First-principles data

We ran RPBE on r²SCAN geometries on substitutional Ag on the W site in amorphous Ni55W45 (unweighted average over sites) (remark: not checked against measurements; a learned potential made the glass; only 1 site gave a value; sites were chosen for an easy hop of the host's atom) and found that its binding energy to a neighbouring W vacancy (positive if they attract) is 0.32 eV and its barrier to hop into a neighbouring W vacancy is 0.24 eV.
When substitutional V on the W site in amorphous Ta40W35Si25 (unweighted average over sites) is calculated with DFT (r2SCAN) (remark: not checked against measurements; a learned potential made the glass; only 2 sites gave a value; sites were chosen for an easy hop of the host's atom), the binding energy to a neighbouring W vacancy (positive if they attract) is 0.04 eV.